Computed values

Task: estimate the LDA result for Ti2WRu3Si3 [Amm2].
Answer: density of states within about 0.2 eV of the Fermi level 0.705 states/eV per atom